Calculated properties

Ni1 Pt1 V1 (space group C2/c) by PBEsol -> DOS within ~0.2 eV of E_F 0.778 states/eV per atom
C1 Ge3 Ru4 (space group R3), +0.5% uniaxial strain parallel to [0001] by optB88-vdW -> V/N 14.2 A^3/atom